Simulation summary

When Hf2PdGa (space group Amm2) is calculated with r2SCAN, the interband ε2 (3 eV) is 11 and the interband ε2 (5 eV) is 10.
When SrRh6SiSb3 (space group P-6m2) is calculated with r2SCAN, the interband ε2 (0.5 eV) is 38, the interband ε2 (0.75 eV) is 32, the interband ε2 (1 eV) is 20, the interband ε2 (1.25 eV) is 24, the interband ε2 (1.5 eV) is 26 and the interband ε2 (2 eV) is 19.
We ran r2SCAN on La2YNi2 (space group P4/mbm) and found that its interband ε2 (0.5 eV) is 82, its interband ε2 (0.75 eV) is 59, its interband ε2 (1 eV) is 41, its interband ε2 (1.25 eV) is 37, its interband ε2 (1.5 eV) is 31 and its interband ε2 (2 eV) is 23.
We ran r2SCAN on La2ScRh3Sb4 (space group P-4m2) and found that its interband ε2 (0.5 eV) is 37, its interband ε2 (0.75 eV) is 17, its interband ε2 (1 eV) is 19, its interband ε2 (1.25 eV) is 16, its interband ε2 (1.5 eV) is 16 and its interband ε2 (2 eV) is 14.
We ran r2SCAN+rVV10 on Y3In3TiSe8 (space group R-3m) and found that its interband ε2 (0.5 eV) is 2.6, its interband ε2 (0.75 eV) is 3.5, its interband ε2 (1 eV) is 5.8, its interband ε2 (1.25 eV) is 7.2, its interband ε2 (1.5 eV) is 5.0 and its interband ε2 (2 eV) is 3.0.
When Cu2PtGa (space group P21/m) is calculated with r2SCAN, the interband ε2 (0.5 eV) is 71, the interband ε2 (0.75 eV) is 44, the interband ε2 (1 eV) is 40, the interband ε2 (1.25 eV) is 34, the interband ε2 (1.5 eV) is 27 and the interband ε2 (2 eV) is 17.
We ran r2SCAN on Sc2HfAuN (space group P4/mmm) and found that its interband ε2 (0.5 eV) is 33, its interband ε2 (0.75 eV) is 18, its interband ε2 (1 eV) is 16, its interband ε2 (1.25 eV) is 15, its interband ε2 (1.5 eV) is 15 and its interband ε2 (2 eV) is 13.
When Ni3AlB (space group P6_3/mmc) is calculated with r2SCAN, the interband ε2 (3 eV) is 9.9 and the interband ε2 (5 eV) is 7.2.
We ran r2SCAN on Hf2Zn3Al (space group P63/mmc) and found that its interband ε2 (3 eV) is 12 and its interband ε2 (5 eV) is 11.
When AgGaTe2 (space group R3m) is calculated with r2SCAN+rVV10, the interband ε2 (3 eV) is 6.2 and the interband ε2 (5 eV) is 11.
When Pd12In3Bi (space group P4/mmm) is calculated with r2SCAN, the interband ε2 (0.5 eV) is 49, the interband ε2 (0.75 eV) is 34, the interband ε2 (1 eV) is 34, the interband ε2 (1.25 eV) is 41, the interband ε2 (1.5 eV) is 47 and the interband ε2 (2 eV) is 26.
We ran r2SCAN on GdRh5 (space group P6/mmm) and found that its interband ε2 (0.5 eV) is 124, its interband ε2 (0.75 eV) is 80, its interband ε2 (1 eV) is 53, its interband ε2 (1.25 eV) is 36, its interband ε2 (1.5 eV) is 34 and its interband ε2 (2 eV) is 22.